Computed values

ilmenite-type manganese metastannate in No. 148, neutral tin antisite on the manganese site (SnMn), 40-atom simulation cell by r2SCAN+rVV10 -> total spin moment m_s of the cell 5 Bohr magnetons, largest atomic spin magnetic moment 4.152 Bohr magnetons
alpha-germanium(IV) nitride, substitutional aluminum impurity at the germanium site (AlGe) (site 2 of 2), substituted fraction x = 1/12 by PBEsol (remark: doubtful: the moment doesn't fit the electron count, so bands are partly filled on this k-mesh) -> total spin moment m_s of the cell 0.500 Bohr magnetons, largest atomic spin magnetic moment 0.141 Bohr magnetons